[HSE06-D3(BJ)//r2SCAN+rVV10 with a CCSD(T) cluster correction] bare α-quartz SiO2(0001), closed by siloxane bridges, etch step (*O)4Si + H2O(g) → (*O)3Si(OH) + *OH (H2O breaking the Si-O back bond), 1.44 nm² surface cell (remark: r2SCAN+rVV10 missed its lab check on barriers; a higher saddle may lie on the way): activation barrier (from the adsorbed state) = 2.68 eV, transition-state energy (relative to the separated reactants) = 2.50 eV, reverse barrier (from an intermediate) = 0.64 eV